Calculated properties

We ran RPBE//rev-vdW-DF2 on CH₃CH(CH₂)CH₃ ligand loss, Al(CH₃CH(CH₂)CH₃)2(C5H4Et)(ads) → Al(CH₃CH(CH₂)CH₃)(C5H4Et)(ads) + CH₃CH(CH₂)CH₃(ads), on the mixed Al/Ru-terminated RuAl(110) surface (remark: an adsorbate's ring lies on the surface, and has nearly left its metal) and found that its ETS − EIS, with the adsorbed reactant as initial state is 0.14 eV. When the reaction HCHO* → HCO* + H* on Mo(110) precovered with 1.8 CH2CHCHCH2 per nm² (1.12 nm² cell) is calculated with optB88-vdW//rev-vdW-DF2 (remark: the same calculation in rev-vdW-DF2 missed its lab check on clean surfaces' barriers; the layer has a lower arrangement that the search missed), the ETS − EIS, with the adsorbed reactant as initial state is 0.43 eV, the reverse barrier height, Eb,rev, from products at infinite separation on the surface is 0.93 eV and the transition-state destabilization relative to the clean surface, both energies referenced to the gas (positive = less stable) is -0.09 eV.